First-principles data

Within revTPSS, Al2InSc2N5 (R-3m, rhombohedral) (remark: doubtful: it includes the strain energy of another functional's geometry) is found to have a formation energy per atom of -1.16 eV per atom.
the (001) Cu2Co3 surface (C2/m, monoclinic) (11.8 Å slab) was studied in SevenNet-l3i5 (machine-learned potential), where its specific surface energy equals 1.94 J/m^2.
The (110) surface of ZnO (F-43m) (11.5 Å film) was studied in Tersoff (force field), where its specific surface energy equals 0.65 J/m^2.
Within RPBE, the (110) Cs3BrI2 surface (P4/mmm, tetragonal) (12.5 Å slab) is found to have an electron affinity χ of 1.18 eV.